Calculated properties

PBEsol predicts that the band of the symmetric C-H stretch of CH2 bonded to C and N (2 modes per cell) at the reacting site before the step O-H* + (O)2Hf(NEtMe)2* → (O)3Hf(NEtMe)* + HNEtMe (earlier: Hf(NEtMe)4 binds at O-H and loses NEtMe as HNEtMe, then the grafted group loses NEtMe as HNEtMe to another O-H) on amorphous SiO$_{2}$ slab bearing 4.1 OH per square nanometer of surface (lateral cell size 1.5 nm²) (remark: not checked against measurements; one small patch, and a learned potential made the glass; rough, from few k-points) has an in-plane infrared intensity I$_{x}$ + I$_{y}$ per cell of 46 km/mol.